Simulation summary

At the HSE06 on r2SCAN geometries level, O_C substitutional defect at a 30° Shockley partial with Si core in silicon carbide in F-43m (Burgers vector 1/6⟨112⟩, line along ⟨110⟩, glide plane (111), core structure: glide set, with its core atoms paired along the line, one defect per 12.3 Å of line) (remark: not checked against measurements) shows a most stable charge state at the dislocation core with the Fermi level at mid-gap of 2 e, an equilibrium charge state q in the bulk for E_F = E_VBM + E_g/2 of 2 e, a charge transition level ε(+2/0) at the dislocation core, relative to the bulk VBM of 1.61 eV, a Fermi level above the bulk VBM at which the defect in the bulk changes between charge states +2 and +1 of 1.88 eV and a Fermi level above the bulk VBM at which the defect in the bulk changes between charge states +1 and 0 of 2.18 eV.
According to HSE06 on r2SCAN geometries, an Zn atom dissolved interstitially in amorphous LaAlO3 (E_F = E_CBM − E_g/2) (remark: not checked against measurements; a learned potential made the glass) has an energetically favored charge state of 2 e.
At the HSE06 on r2SCAN geometries level, Rh_Si at the extrinsic Frank partial in silicon in Fd-3m (Burgers vector 1/3⟨111⟩, line along ⟨110⟩, fault plane (111), core structure: 5/7 ring, with every atom fourfold, one defect per 15.4 Å of line) (remark: not checked against measurements) shows a most stable charge state at the dislocation core with the Fermi level at mid-gap of 0.00 e, an equilibrium charge state q in the bulk for E_F = E_VBM + E_g/2 of 1 e, a charge transition level ε(+1/0) at the dislocation core, relative to the bulk VBM of 0.38 eV, a charge transition level ε(0/-1) at the dislocation core, relative to the bulk VBM of 0.77 eV, a Fermi level above the bulk VBM at which the defect in the bulk changes between charge states +1 and 0 of 0.59 eV and a Fermi level above the bulk VBM at which the defect in the bulk changes between charge states 0 and -1 of 0.88 eV.
At the r2SCAN+rVV10 on r2SCAN geometries level, an K atom dissolved interstitially in amorphous MgSiO3 (E_F = E_CBM − E_g/2) (remark: not checked against measurements; a learned potential made the glass) shows an energetically favored charge state of 1 e.
At the HSE06 on r2SCAN geometries level, an added magnesium atom in amorphous SiOₓ at x = 1.5 (E_F = E_CBM − E_g/2) (remark: not checked against measurements; the glass is a bond-switching model; no lower charge was tried) shows an energetically favored charge state of 0.00 e.
According to HSE06 on r2SCAN geometries, an Co atom dissolved interstitially in amorphous TiO2 (E_F = E_CBM − E_g/2) (remark: not checked against measurements; a learned potential made the glass) has an energetically favored charge state of 2 e.
At the HSE06 on r2SCAN geometries level, nickel interstitial at the As-core 30-degree Shockley partial in gallium(III) arsenide in F-43m (Burgers vector 1/6⟨112⟩, line along ⟨110⟩, glide plane (111), core structure: glide set, with its core atoms paired along the line, one defect per 16.0 Å of line) (remark: not checked against measurements) shows a most stable charge state at the dislocation core with the Fermi level at mid-gap of -1 e, an equilibrium charge state q in the bulk for E_F = E_VBM + E_g/2 of 0.00 e and a Fermi level above the bulk VBM at which the defect in the bulk changes between charge states +1 and 0 of 0.60 eV.